With r2SCAN+rVV10, we obtain for K₂HfReO₆ [R3̄m] a modulus of elasticity in shear of 38 GPa and a tensile modulus of 102 GPa.
Calculations on Rh₂Zn [Immm] with r2SCAN yield a max. atomic moment of 0.43 μ_B, a magnetization of 0.23 T, a spin polarization ratio at the Fermi energy (absolute value) of 27 % and a lowest energy among non-FM spin configurations, referenced to FM of 12 meV per magnetic atom.
With r2SCAN+rVV10, we obtain for TlNbI₄Br₂ [P1] an atomic volume of 38 A^3/atom.
Calculations on Cd₃Zn₅Br₁₆ [C2] (temperature: 300) with r2SCAN+rVV10 yield a four-phonon scattering rate of heat-carrying phonons normalized to their total rate at 300 K (Boltzmann equation, r2SCAN functional) of 15.5 % and a phonon mean free path at 50% cumulative lattice thermal conductivity at 300 K (BTE, r2SCAN) of 12.6 nm.